Calculated properties

formula	case	method	remark	result
OH-terminated amorphous HfO2 (6.7 OH nm⁻²)	reaction [C5H7O2]* + HfI4 → I* + [C5H7O2]HfI3* at a full inhibitor layer of acetylacetone (enol) (bound by Hacac + OH* → C5H7O2* + H2O; 3.3 per nm²), less one molecule per cell,, A = 1.19 nm², P = 10 Pa	transition-state theory on ωB97M-V//r²SCAN+rVV10	not checked against measurements; from a constrained structure, not a true saddle; one patch of a glass that a learned potential made; the constraint may raise the top; with estimated vibrations	log10(k/s⁻¹) from the adsorbed state at 250 °C -10.1
amorphous Si3N4 with 4.3 NH2 and 4.3 NH per nm²	reaction [C6H4N3]* + Ru(tmm)(CO)3 → [C6H4N3]Ru(tmm)(CO)2* + CO (Ru(tmm)(CO)3 = tricarbonyl(trimethylenemethane)ruthenium) at a full inhibitor layer of benzotriazole (bound by benzotriazole + NH2* → C6H4N3* + NH3; 3.4 per nm²), 1.16 nm² cell, gas at 10 Pa	transition-state theory on optB88-vdW//r²SCAN+rVV10	not checked against measurements; from a constrained structure, not a true saddle; its edge-sharing tetrahedra may be unusually reactive; one patch of a glass that a learned potential made; the slab has a lower form; with estimated vibrations	log10(k/s⁻¹) from the adsorbed state at 250 °C -24.2
OH-terminated amorphous TiO2 (4.1 OH nm⁻²)	reaction Ru(tmm)(CO)3 → Ru(tmm)(CO)2* + CO (Ru(tmm)(CO)3 = tricarbonyl(trimethylenemethane)ruthenium) at a full inhibitor layer of (dimethylamino)trimethylsilane (bound by SiMe3(NMe2) + H* → SiC3H9* + C2H7N; 3.4 per nm²), less one molecule per cell,, A = 1.46 nm², P = 10 Pa	transition-state theory on ωB97M-V//r²SCAN+rVV10	not checked against measurements; one patch of a glass that a learned potential made; with estimated vibrations	log10(k/s⁻¹) from the adsorbed state at 250 °C -3.1
bare TiN(100)	reaction Ru(dmbd)(CO)3 → RuC9H10O3* (in which its C bonds to the surface's N; Ru(dmbd)(CO)3 = tricarbonyl(2,3-dimethylbutadiene)ruthenium), 1.16 nm² cell, gas at 10 Pa	transition-state theory on rev-vdW-DF2//r²SCAN+rVV10	this method missed its lab check on sticking probabilities	log10(k/s⁻¹) from the adsorbed state at 250 °C 7.0
OH-terminated amorphous SiO2 (4.1 OH nm⁻²)	reaction O-H* + Hf(NMe2)4 → O-Hf(NMe2)3* + HNMe2 (Hf(NMe2)4 = tetrakis(dimethylamido)hafnium) at a full inhibitor layer of butanoic acid (bound by nPrCOOH + OH* → C4H7O2* + H2O; 3.4 per nm²), less one molecule per cell,, A = 1.45 nm², P = 10 Pa	transition-state theory on rev-vdW-DF2//r²SCAN+rVV10	not checked against measurements; from a constrained structure, not a true saddle; one patch of a glass that a learned potential made; the slab has a lower form; the true top may be higher; with estimated vibrations	log10(k/s⁻¹) from the adsorbed state at 250 °C 10.6
Si(110), with one H on each top Si atom	reaction Si-H* + PH2(tBu) → Si-PH2* + isobutane (PH2(tBu) = (tert-butyl)phosphine), 1.25 nm² cell, gas at 10 Pa	transition-state theory on HSE06-D3(BJ)//r²SCAN+rVV10	r2SCAN+rVV10 missed its lab check on sticking probabilities; from a constrained structure, not a true saddle; with estimated vibrations	log10(k/s⁻¹) from the adsorbed state at 250 °C -22.8
amorphous Al2O3 with 7.2 OH per nm²	reaction Mo(cht)(CO)3 → Mo(cht)(CO)2* + CO (Mo(cht)(CO)3 = tricarbonyl(cycloheptatriene)molybdenum) at a full inhibitor layer of acetic acid (bound by AcOH + OH* → C2H3O2* + H2O; 5.4 per nm²), 1.11 nm² cell, gas at 10 Pa	transition-state theory on rev-vdW-DF2//r²SCAN+rVV10	not checked against measurements; a surface atom is drawn up, over an unknown barrier; from a constrained structure, not a true saddle; one patch of a glass that a learned potential made; the reference layer relaxed to a lower form; the slab has a lower form; with estimated vibrations	log10(k/s⁻¹) from the adsorbed state at 250 °C -24.5
bare Mo(110)	reaction [CH3S]* + MoO2Cl2 → Cl* + [CH3S]MoO2Cl at a full inhibitor layer of methanethiol (bound by MeSH → CH3S* + ½ H2; 7.8 per nm²), 1.54 nm² cell, gas at 10 Pa	transition-state theory on optB88-vdW//r²SCAN+rVV10	not checked against measurements; an unconfirmed saddle; the adsorbed precursor is ionized, so this holds only at about one per cell; with estimated vibrations	log10(k/s⁻¹) from the adsorbed state at 400 °C -2.6
bare (0001) face of ruthenium	reaction HfCp(NMe2)3 → C11H22HfN3* + H* (by C-H scission; HfCp(NMe2)3 = (cyclopentadienyl)tris(dimethylamido)hafnium) at a full inhibitor layer of butylphosphonic acid (bound by BuPO3H2 → PC4H10O3* + ½ H2; 5.7 per nm²), less one molecule per cell,, A = 1.57 nm², P = 10 Pa	transition-state theory on rev-vdW-DF2//r²SCAN+rVV10	not checked against measurements; from a constrained structure, not a true saddle; the reference layer relaxed to a lower form; with estimated vibrations	log10(k/s⁻¹) from the adsorbed state at 250 °C -41.5
bare (110) face of tungsten	reaction MoCl5 → MoCl5* (between the inhibitors) at a full inhibitor layer of ethanol (bound by EtOH → C2H5O* + ½ H2; 6.7 per nm²), A = 1.48 nm², P = 10 Pa	transition-state theory on optB88-vdW//r²SCAN+rVV10	not checked against measurements; each molecule is taken to wait as the bound ion; from a constrained structure, not a true saddle; the adsorbed precursor is ionized, so this holds only at about one per cell; the inhibitors move aside, over an unknown barrier; the top may be a constrained point on the way into the layer; with estimated vibrations	log10(k/s⁻¹) from the adsorbed state at 400 °C -1.4
amorphous Ta2O5 with 4.7 OH per nm²	reaction O-H* + MoO2Cl2 → O-MoOCl2(OH)*, 1.27 nm² cell, gas at 10 Pa	transition-state theory on HSE06-D3(BJ)//r²SCAN+rVV10	r2SCAN+rVV10 missed its lab check on sticking probabilities; a lower path may exist; a proton moves first, over the path's highest saddle; includes a surface proton's move; one patch of a glass that a learned potential made; other bonds change too; the slab has a lower form	log10(k/s⁻¹) from the adsorbed state at 250 °C 11.8
Cu2O(100) model of the Cu native oxide, with 5.6 bridging OH sites per nm²	reaction WF6 → WF5* + F* (with one of the surface's OH pulled off it and onto the W in the product's settled form, so that the unit has no bond to the surface), A = 1.43 nm², P = 10 Pa	transition-state theory on optB88-vdW//r²SCAN+rVV10	r2SCAN+rVV10 missed its lab check on sticking probabilities; a lower path may exist; with estimated vibrations	log10(k/s⁻¹) from the adsorbed state at 250 °C 6.2
bare (111) face of copper	reaction Ta(NMe2)5 → Ta(NMe2)4* + NMe2* (Ta(NMe2)5 = pentakis(dimethylamido)tantalum) at a full inhibitor layer of acetylacetone (enol) (bound by Hacac → C5H7O2* + ½ H2; 2.7 per nm²), A = 1.48 nm², P = 10 Pa	transition-state theory on rev-vdW-DF2//r²SCAN+rVV10	not checked against measurements; an unconfirmed saddle; the inhibitors move aside, over an unknown barrier; with estimated vibrations	log10(k/s⁻¹) from the adsorbed state at 250 °C -7.0
bare (111) face of platinum	reaction Hf(NMe2)4 → Hf(NMe2)3* + NMe2* (Hf(NMe2)4 = tetrakis(dimethylamido)hafnium) at a full inhibitor layer of butanethiol (bound by BuSH → C4H9S* + ½ H2; 5.4 per nm²), A = 1.67 nm², P = 10 Pa	transition-state theory on rev-vdW-DF2//r²SCAN+rVV10	not checked against measurements; a surface atom is drawn up, over an unknown barrier; from a constrained structure, not a true saddle; with estimated vibrations	log10(k/s⁻¹) from the adsorbed state at 250 °C -27.9